Simulation summary

When PtSe8Sn2Zr (P2/m, #10) (at 4 GPa) is calculated with r2SCAN+D3(BJ), the volume is 23 Å³ per atom.
When VTiNbS6 (Cm) is calculated with HSE06+D3(BJ), the largest spin moment on one atom is 1.412 μB.
We ran DFT-r2SCAN on AlTa3 (Immm) and found that its density is 13.43 g/cm³, its mean distance to the nearest neighbour is 2.816 Å, its lattice constant a is 3.570 Å, its lattice constant b is 4.489 Å, its lattice constant c is 8.796 Å and its mean distance from the Ta site to its first shell of neighbours is 2.992 Å.
We ran SevenNet-l3i5 (machine-learned potential) on CoMnSi (Cm, #8) (remark: not the ground state) and found that its formation energy is -0.5 eV per atom.
When BaPrAlO4 (Fmm2) is calculated with PBEsol+SOC, the net magnetic moment is 0.3 μB per atom.
We ran DFT-PBEsol on SnTiH6 (Fm-3m) and found that its net magnetic moment is 0.2 μB per atom.
We ran GFN1-xTB (tight binding) on NbPt7 (Fm-3m, #225) and found that its longitudinal speed of sound in a polycrystal is 3.349 km/s, its transverse speed of sound in a polycrystal is 0.979 km/s and its elastic Debye temperature is 129.0 K.
When CdPb2SnTe4 (R3m, #160) (R3m order with 10% unlike pairs) is calculated with DFT-HSE06 (remark: doubtful: it includes the strain energy of another functional's geometry), the energy relative to the R-3m order is 6.920 meV/atom.